compound	system	functional	remark	harmonic wavenumber [cm-1]	harmonic wavenumber with D in place of H [cm-1]
(101) surface of α-cristobalite SiO$_{2}$ with 4.9 Q³ silanols/nm²	band of the Si-O stretch of O bonded to Hf and Si (mixed with the Hf-O stretch of O bonded to Hf and Si; one mode per cell) at the reacting site after the step O-SiMe3* + HfCl4 → O-HfCl3* + SiMe3Cl (earlier: SiMe3(NMe2) binds at O-H and loses NMe2 as HNMe2), simulation cell of 1.6 nm²	r2SCAN+rVV10	such values missed their lab check in r2SCAN+rVV10; the product may have lower forms	1031	1033